DFT results

## α-cristobalite SiO2(101) with 4.9 single silanols per nm², reaction O-Mn(EtCp)* + H2S → O-Mn(SH)* + EtCpH (co-reactant's ligand exchange; following O-H* + Mn(EtCp)2 → O-Mn(EtCp)* + EtCpH; the grafted Mn is bonded to one O and one OH of the surface), 1.63 nm² cell
r2SCAN+rVV10 results
remark: not checked against measurements
adsorption energy before reaction (negative if bound): -0.51 eV
reaction energy (from the separated reactants to the separated products): 0.21 eV
reaction energy (from the separated reactants to the separated products, at the best site found): 0.00 eV
reaction energy (from the separated reactants to the adsorbed products, before desorption): -0.65 eV
desorption energy of the gaseous product: 0.86 eV